| formula | symmetry | case | theory | average linear-response Hubbard U [eV] | mean extended Hubbard parameter V for metal–ligand pairs (linear response) [eV] | fraction of d character at the top of the valence band in PBEsol+U+V [%] |
|---|---|---|---|---|---|---|
| K₃V₃O₈ | P-3m1 | element: V | PBEsol+U+V | 6.43 | 1.58 | 20 |
| SrCu3Sn4O12 | Im-3 | element: Cu | PBEsol+U+V | 9.12 | 1.12 | 8 |
| Ba₂Cu₇(AsO₄)₆ | P-1 | element: Cu | PBEsol+U+V | 9.39 | 1.12 | 3 |
| FeTi₂O₂(PO₄)₂ | P2₁/c | element: Fe | PBEsol+U+V | 7.62 | 1.07 | 16 |